Calculated properties

At the DFT-HSE06 level, a Si atom (bonded to 3 O at 1.59 to 1.61 Å and 1 F at 1.63 Å; bonded to the added F; 1.3 Å into the amorphous SiO2 from the interface) at an O vacancy with added 2 F (charge 0; 0.5 Å into the amorphous HfO2 from the interface) in a stack of a-HfO2/a-SiO2 stack (remark: one small model of the interface; includes a wider rearrangement of the stack) shows a ground-state IAO charge of Si of 1.86 e.
According to DFT-HSE06, a Si atom (bonded to 4 Si at 2.39 to 2.56 Å; 1.9 Å from the defect's centre; 3.5 Å into the Si from the interface) at a Si vacancy with added H (charge +1; 3.1 Å into the Si from the interface) in a stack of SiO2/Si(001) (model 3) (remark: one small model of the interface; atoms move off their sites) has a ground-state IAO charge of Si of -0.03 e.